rev-vdW-DF2 gives Tl4LiBr3I2 (#12) an electron effective mass of 0.48 m_e.

r2SCAN+D4 gives Cs3RbAuBr3 (Amm2) (remark: doubtful) an electron effective mass of 1.19 m_e.

TASK gives MgCsRbBr4 (#107) an electron effective mass of 0.49 m_e.

r2SCAN gives Al3ScSi2O10 (#34) an electron effective mass of 0.65 m_e.

optB88-vdW gives ordered Sc0.4In0.6N (#44) an electron effective mass of 0.26 m_e.

mTASK predicts that B2CSe (#122) has an electron effective mass of 0.31 m_e.

PBEsol predicts that TiLa2O5 (#63) (remark: doubtful) has an electron effective mass of 3.08 m_e.

r2SCAN+D3(BJ) gives BaLaScHfO6 (R3) an electron effective mass of 0.77 m_e.